First-principles data

According to r2SCAN, SrCaB5O9Cl·H2O (P1) (remark: signs depend on the cell's orientation) has an e11 coefficient of -0.31 C m⁻², an e12 coefficient of -0.03 C m⁻², an e13 coefficient of -0.24 C m⁻², an e14 coefficient of -0.16 C m⁻², an e15 coefficient of -0.06 C m⁻² and an e16 coefficient of 0.13 C m⁻².
According to r2SCAN, rhabdophane-type SmPO4 (P6_422) (remark: signs depend on the cell's orientation) has an e14 coefficient of 0.04 C m⁻².
According to r2SCAN, SrZnOTe (P63mc) (remark: signs depend on the cell's orientation) has an e15 coefficient of 0.37 C m⁻², an e31 coefficient of 0.21 C m⁻² and an e33 coefficient of 0.07 C m⁻².
At the r2SCAN level, Sm2Be2GeO7 (P-421m) (remark: signs depend on the cell's orientation) shows an e14 coefficient of 0.22 C m⁻² and an e36 coefficient of 0.22 C m⁻².
At the r2SCAN and HSE06 level, Al1 Cr4 Ni1 S8 (F-43m) (remark: signs depend on the cell's orientation) shows an e14 coefficient of 0.06 C m⁻².
At the r2SCAN level, Ba4 C2 Cu1 Li1 O10 (I-42m) (remark: signs depend on the cell's orientation) shows an e14 coefficient of 0.42 C m⁻² and an e36 coefficient of 0.13 C m⁻².
At the r2SCAN level, Mg1 P2 (P4_32_12) (remark: signs depend on the cell's orientation) shows an e14 coefficient of 0.01 C m⁻².
According to r2SCAN+U and HSE06, Fe1 Gd3 O6 (Cmc2_1) (remark: signs depend on the cell's orientation) has an e15 coefficient of 0.24 C m⁻², an e24 coefficient of 0.15 C m⁻², an e31 coefficient of -0.06 C m⁻², an e32 coefficient of -0.18 C m⁻² and an e33 coefficient of 0.23 C m⁻².
At the r2SCAN level, O2 S1 Sc1 Y1 (P4mm) (remark: signs depend on the cell's orientation) shows an e15 coefficient of 0.17 C m⁻², an e31 coefficient of 0.13 C m⁻² and an e33 coefficient of 0.43 C m⁻².
At the r2SCAN+rVV10 and r2SCAN level, Cs1 S4 Si1 Tb1 (P2_12_12_1) (remark: signs depend on the cell's orientation) shows an e14 coefficient of 0.00 C m⁻², an e25 coefficient of 0.02 C m⁻² and an e36 coefficient of -0.04 C m⁻².
At the r2SCAN level, Ge3 O9 Rb1 Ta1 (P-6c2) (remark: signs depend on the cell's orientation) shows an e22 coefficient of -0.02 C m⁻².
According to r2SCAN, In1 Mg2 N4 Nb1 (Pmn2_1) (remark: signs depend on the cell's orientation) has an e15 coefficient of 0.19 C m⁻², an e24 coefficient of 0.27 C m⁻², an e31 coefficient of 0.48 C m⁻², an e32 coefficient of 0.40 C m⁻² and an e33 coefficient of -1.30 C m⁻².
According to r2SCAN+U and HSE06, Ca1 F6 In1 V1 (P312) (remark: signs depend on the cell's orientation) has an e14 coefficient of 0.04 C m⁻² and an e22 coefficient of -0.50 C m⁻².
According to r2SCAN+rVV10 and r2SCAN, Cu2WSe4 (P-42m) (remark: signs depend on the cell's orientation) has an e14 coefficient of 0.04 C m⁻² and an e36 coefficient of 0.12 C m⁻².
At the r2SCAN+rVV10 and r2SCAN level, NaSnN (P63mc) (remark: signs depend on the cell's orientation) shows an e15 coefficient of 0.44 C m⁻², an e31 coefficient of 0.08 C m⁻² and an e33 coefficient of 0.31 C m⁻².
At the r2SCAN+rVV10 and r2SCAN level, Al2 Mg1 Te4 (I-4) (remark: signs depend on the cell's orientation) shows an e14 coefficient of 0.11 C m⁻², an e15 coefficient of -0.01 C m⁻², an e31 coefficient of -0.02 C m⁻² and an e36 coefficient of 0.13 C m⁻².
At the r2SCAN level, Na4 S4 Sn1 (P-42_1c) (remark: signs depend on the cell's orientation) shows an e14 coefficient of 0.18 C m⁻² and an e36 coefficient of 0.09 C m⁻².
According to r2SCAN, La3Ga5HfO14 (P321) (remark: signs depend on the cell's orientation) has an e11 coefficient of -0.24 C m⁻² and an e14 coefficient of 0.22 C m⁻².
At the r2SCAN+rVV10 and r2SCAN level, Al1 In1 Te4 Zn1 (I-4) (remark: signs depend on the cell's orientation) shows an e14 coefficient of -0.10 C m⁻², an e15 coefficient of 0.05 C m⁻², an e31 coefficient of 0.04 C m⁻² and an e36 coefficient of -0.16 C m⁻².
At the r2SCAN level, K2 O19 Si8 Zn2 (C2) (remark: signs depend on the cell's orientation) shows an e14 coefficient of -0.08 C m⁻², an e16 coefficient of -0.02 C m⁻², an e21 coefficient of -0.01 C m⁻², an e22 coefficient of -0.29 C m⁻², an e23 coefficient of -0.04 C m⁻² and an e25 coefficient of -0.17 C m⁻².
According to r2SCAN, Nb1 Ni2 Sc1 Sn2 (R3m) (remark: signs depend on the cell's orientation) has an e15 coefficient of -0.19 C m⁻², an e22 coefficient of -0.33 C m⁻², an e31 coefficient of -0.14 C m⁻² and an e33 coefficient of 0.02 C m⁻².
According to r2SCAN+rVV10 and r2SCAN, Al5 Sb3 Te3 (Pmm2) (remark: signs depend on the cell's orientation) has an e15 coefficient of -0.10 C m⁻², an e24 coefficient of -0.12 C m⁻², an e31 coefficient of -0.09 C m⁻², an e32 coefficient of -0.04 C m⁻² and an e33 coefficient of -0.05 C m⁻².
According to r2SCAN, Ga2 Ge1 Li2 S6 (Fdd2) (remark: signs depend on the cell's orientation) has an e15 coefficient of 0.11 C m⁻², an e24 coefficient of -0.25 C m⁻², an e31 coefficient of 0.08 C m⁻², an e32 coefficient of -0.07 C m⁻² and an e33 coefficient of 0.06 C m⁻².
At the r2SCAN+U and HSE06 level, Bi3 Mn1 O7 (Pm) (remark: signs depend on the cell's orientation) shows an e31 coefficient of 0.60 C m⁻², an e32 coefficient of 0.44 C m⁻², an e33 coefficient of 1.07 C m⁻² and an e35 coefficient of -0.27 C m⁻².